Q: What does r²SCAN give for the (211) surface of SnGe3 [P-4m2]?
A: The specific surface energy is 0.92 J/m².